TaTe<sub>4</sub> (P4/mcc) by PBEsol (remark: without LO-TO splitting) → top zone-centre optical mode 183 cm-1
HfN (P63/mmc), on the lattice of NbN by PBE → calculated bandgap 0.00 eV [experimental value: unstrained HfN (Fm-3m): band gap = 0 eV (a metal, no gap)]
WTiO<sub>5</sub> (Amm2), uniaxial [010] strain of +1.6% by LDA → DOS within ~0.2 eV of E<sub>F</sub> 0.086 states/eV per atom, energy relative to the unstrained structure 3.118 meV atom⁻¹, uniaxial stress (+ tensile, − compressive) 5.275 GPa
Zn<sub>3</sub>CdSe<sub>3</sub>Te (Cm), uniaxial [010] strain of -1.2% by PBE → calculated smallest direct gap 0.181 eV